Computed values

PbSi3Ge8 [P1] was studied in DFT (LDA) (remark: doubtful: it includes the strain energy of another functional's geometry), where its formation energy referenced to the Imm2 phases of PbGe2 and SiGe2 equals 19.00 meV atom⁻¹.